{"compound": "As3Be4Rb", "space_group": "P4/mmm", "system": "neutral vacant As site (Va_As) (8-fold site), 64-site supercell", "method": "r²SCAN", "net spin magnetisation per cell [Bohr magnetons]": 1, "highest spin magnetic moment among all atomic sites [Bohr magnetons]": 0.040}